| Crystal | Symmetry | Case | Functional | Largest on-site spin moment [Bohr magnetons] |
|---|---|---|---|---|
| AuRbSe3U(110) slab | Cmcm, no. 63 | 7.9 Å film | r2SCAN meta-GGA | 2.145 |